First-principles data

Formula; Symmetry; Case; Theory; Calculated direct gap Eg,dir [eV]
MgCdS2; R3m; +0.5% uniaxial strain along [0001]; DFT-HSE06; 2.949